isotropic Eliashberg theory in PBEsol run on rhombohedral ZnCu3Mg2 (R-3m) finished: superconducting temperature by isotropic Eliashberg theory = 0.0 K